DFT results

r²SCAN+rVV10 run on AgAlSiSe4 [I-4], (001) surface, ending in half a plane of Al over 2 Se finished: average surface energy = 0.67 J m-2, occupied surface-state energy referenced to the valence band top = 0.71 eV, energy of the lowest unoccupied surface state below the CBM = 0.13 eV, mean tensile surface stress averaged over in-plane directions = 0.1 N/m
r²SCAN+rVV10 with HSE06 band edges run on 2H-tungsten disulfide [P63/mmc], substitutional silicon on the tungsten site (Si_W), at the chemical potential limit most favorable to the defect finished: midgap formation energy = 3.43 eV
r²SCAN+rVV10 with HSE06 band edges run on Pt2SnS6 [C2/m], substitutional nitrogen on the sulfur site (N_S), 4i site at (0.33, 0, 0.9), under the growth conditions most favorable for the defect finished: midgap formation energy = 3.44 eV
r²SCAN+rVV10 run on Ge(Se0.25S0.75)2 [I-42d], random substitutional alloy finished: heat of formation = -0.37 eV atom⁻¹
r²SCAN with HSE06 band edges run on Na2Ta4O11 [R-3c], Ni on Ta's site, site 18e at 0.36 0 0.25, in the growth that favours it most (remark: further charges may be stable) finished: midgap formation energy = 1.72 eV
r²SCAN run on InAl3P4 [P-43m] finished: nearest-neighbour bond length d(Al–P) = 2.38 Å, nearest-neighbour bond length d(In–P) = 2.52 Å
r²SCAN run on Zr5C3As2 [R-3m], (0001)-oriented surface, top layer a half layer of As, then Zr and C finished: average surface energy = 1.95 J m-2, mean tensile surface stress averaged over in-plane directions = 4.0 N/m
r²SCAN with HSE06 band edges run on tetragonal barium tungstate, substitutional samarium on the barium site (Sm_Ba) (remark: further charges may be stable; 4f levels left out) finished: charge-state transition level (+/0) referenced to the VBM = 4.86 eV, donor ionization energy (+/0) = 1.46 eV
r²SCAN+rVV10 with HSE06 band edges run on palladium selenite (PdSeO3) [C2/m], copper in an interstitial position (Cu_i) (remark: further charges may be stable) finished: no. of unpaired e⁻ (charge +1) = 0.00, no. of unpaired e⁻ (charge 0) = 1
r²SCAN run on copper hydrogen phosphate (CuHPO4) [R-3], (02-21)-oriented surface, top layer O (out of CuO), then H, 3 O, P, Cu (out of CuO), O, O, HPO, CuO, Cu, HPO, O, 2 O, 2 O, O, HPO, Cu, CuO, HPO, O, O and CuO finished: energy of the lowest unoccupied surface state below the CBM = 0.45 eV, directionally averaged tensile surface stress = 0.1 N/m
r²SCAN with HSE06 band edges run on La3YO6 [R-3], substitutional magnesium on the lanthanum site (Mg_La), at the chemical potential limit most favorable to the defect finished: midgap formation energy = 1.41 eV
r²SCAN run on monoclinic Ni4B3, dilute Si dopant (remark: it replaces B) finished: dissolution energy at saturation = 0.80 eV, solute misfit volume = 5.7 Å³ per solute atom
r²SCAN+rVV10 with HSE06 band edges run on platinum disulfide (PtS2) [R-3m], sulfur vacancy defect (Vac_S) finished: photoluminescence linewidth at room temperature for recombination of a valence-band hole with the defect in charge state -1 = 0.25 eV
PBE0 run on hafnon (hafnium silicate), hafnium vacancy defect adjacent to substitutional titanium on the hafnium site (Vac_Hf–Ti_Hf) (remark: Ti_Hf–v_Hf(-4) may not be converged; v_Hf(-4) may not be converged) finished: binding energy E_b (Ti_Hf^{0} + Vac_Hf^{4-} -> (Ti_Hf-Vac_Hf)^{4-}, positive if bound) = 0.57 eV
r²SCAN run on Y3Pd3InAl2 [Amm2], (010)-oriented surface, top layer a half layer of YPdIn, then Al finished: directionally averaged tensile surface stress = 1.4 N/m
r²SCAN run on CaScO(AsO4) [C2/c], (11-2)-oriented surface, top layer O, then O and O finished: occupied surface-state energy referenced to the valence band top = 0.92 eV, directionally averaged tensile surface stress = 0.3 N/m